Formula; Symmetry; System; Method; Result
CoPdAs; F-43m; on the lattice of RuPdAs; SOGGA; "density of states within about 0.2 eV of the Fermi level 0.883 states/eV per atom; mean Fermi velocity 2.928 10⁵ m/s; largest spin moment on one atom 0.000 μB"
CuIrTi; Cmcm; at a pressure of 5 GPa; r²SCAN; density of states within about 0.2 eV of the Fermi level 0.331 states/eV per atom
LiS8; C2/m; -; r²SCAN+D3(BJ); density of states within about 0.2 eV of the Fermi level 0.268 states/eV per atom
Ga2YLaSi2; P-3m1; -; HSE; density of states within about 0.2 eV of the Fermi level 0.144 states/eV per atom